DFT results

amorphous InGaZnO4 of low density (5.24 g/cm³), In atom (bonded to 6 O; 3.42 Å from the defect) at interstitial H (charge -1; as H on metal; nearest metals Ga at 1.6 Å, In at 2.7 Å, Ga at 2.7 Å, Ga at 2.9 Å and Zn at 2.9 Å); HSE06 on r²SCAN geometries (remark: such values missed their lab check, which had only other elements; a learned potential made the glass; usually not the lowest form at this charge; the sign means little, as η is near 1); quadrupole coupling C_Q of ¹¹⁵In 260 MHz